DFT results

We ran PBE0@PBE on tetragonal SnS₂ (I4̄2d) (strained +2.4% in shear between [001] and [110]) and found that its calculated band gap is 3.2 eV. Measurements on unstrained SnS2 (hexagonal, P-3m1) find a band gap of 2.3 eV.